Simulation summary

Q: What does ωB97X-D3(BJ) give for the transition state of the gas-phase ligand exchange Ir(cod)Cp + AlH3 → IrH(cod) + AlH2Cp (singlet path, step 1 of 2; cod: 1,5-cyclooctadiene)?
A: The d(Ir–C) for the bond broken by the reaction is 2.16 Å, the Ir-C MBO (bond broken on reaction) is 1.69, the d(Al–H) for the bond broken by the reaction is 1.60 Å, the Al-H MBO (bond broken on reaction) is 0.81, the Ir–H distance (bond formed in the reaction) is 2.36 Å and the MBO of the Ir–H bond that forms in the reaction is 0.13.

Task: estimate the ωB97X-D3(BJ) result for an intermediate of the gas-phase ligand exchange Ir(cod)Cp + AlCl3 → Ir(cod)Cl + AlCpCl2 (singlet, with both the old and the new bonds; cod: 1,5-cyclooctadiene).
Answer: d(Ir–C) for the bond broken by the reaction 2.34 Å, Ir-C MBO (bond broken on reaction) 0.70, d(Al–Cl) for the bond broken by the reaction 2.20 Å, Al-Cl MBO (bond broken on reaction) 0.82, Ir–Cl distance (bond formed in the reaction) 2.42 Å and MBO of the Ir–Cl bond that forms in the reaction 0.41

Task: estimate the ωB97X-D3(BJ) result for an intermediate of the gas-phase ligand exchange Ir(EtCp)(cod) + AlCl3 → Ir(cod)Cl + Al(EtCp)Cl2 (singlet, with both the old and the new bonds; cod: 1,5-cyclooctadiene).
Answer: d(Ir–C) for the bond broken by the reaction 2.32 Å, Ir-C MBO (bond broken on reaction) 0.74, d(Al–Cl) for the bond broken by the reaction 2.21 Å, Al-Cl MBO (bond broken on reaction) 0.81, Ir–Cl distance (bond formed in the reaction) 2.42 Å and MBO of the Ir–Cl bond that forms in the reaction 0.42

Task: estimate the ωB97X-D3(BJ) result for the gas-phase ligand exchange Ir(cod)Cp + Al(CH3)3 → Ir(CH3)(cod) + Al(CH3)2Cp (cod: 1,5-cyclooctadiene).
Answer: bond length r(Ir–C) (reactant 1, reacting bond) 2.19 Å, Ir–C Mayer bond order in the first reactant (reacting bond) 1.99, Hirshfeld atomic charge on iridium in reactant 1 0.19 e, r(Al-C) for the reacting bond of reactant 2 1.96 Å, MBO of the reacting Al–C bond in reactant 2 1.05 and Hirshfeld charge of the aluminum atom in the second reactant 0.59 e